compound & space group & case & theory & remark & result \\
\hline
Na$_2$IrF$_6$ & No. 162 & - & HISS & - & volume 13.4 Å3/atom \\
In4P2BiSb & Pmm2 & -1.5% uniaxial strain along [100] & PBEsol & doubtful: the k-mesh, or the interpolation on it, may be too coarse & elastic strain energy 1.458 meV per atom; applied uniaxial stress (σ > 0 for tension) -0.825 GPa \\
MoOBr$_2$ & No. 12 & under biaxial strain of +1.2% in the (100) plane & r2SCAN+rVV10 & - & theoretical energy band gap 0.00 eV \\
MgCdScN & Pm & Pm order with 33% unlike pairs & HSE06 & - & theoretical energy band gap 0.28 eV \\
PdSe5 & C2/m & - & RPA@r2SCAN & doubtful: it includes the strain energy of another functional's geometry & formation energy -0.07 eV atom⁻¹ \\
MnFe3Pd3Ni & Pmm2 & - & PBEsol & - & D(E) averaged from about 0.2 eV below to about 0.2 eV above E$_F$ 0.696 states/eV per atom; DOS spin polarization near E$_F$ -54.31 %; highest spin moment of any atom 3.420 μB \\
MnCo2Pb & Fm-3m & -1.5% uniaxial strain along [001] & SevenNet-0 (machine-learned potential) & - & volume 14.2 Å3/atom \\
EuGe2-type BaSi$_2$ & - & under uniaxial strain of -2% in the [1$\bar{1}$00] direction & PBEsol & - & D(E) averaged from about 0.2 eV below to about 0.2 eV above E$_F$ 0.355 states/eV per atom; avg. Fermi velocity v$_F$ 5.953 10⁵ m/s; elastic strain energy 2.973 meV per atom; applied uniaxial stress (σ > 0 for tension) -1.839 GPa \\